Calculated properties

At the RPBE ΔSCF on r2SCAN+rVV10 geometries level, a surface Ta atom (bonded to 5 N, and to Cl of the adsorbate; 0.6 Å below the adsorbate-free surface's top heavy atom; one of 2 alike) beside reacted SiH2Cl2 (split into ClH2Si (on Ta) and Cl (on Ta)) on TaN(100) (cubic, clean, distorted) (0.65 nm⁻² coverage) (remark: its lab check passed, but had no case like this; the thin slab distorts; the surface is metastable, as it has a lower form; the slab is probably too thin, so it may be 0.4 eV off; its calibration, in a metal, may not carry over; other products may be lower) shows a core-level Ta 4f7/2 binding energy (from the Fermi level, calibrated to one measured line) of 23.81 eV.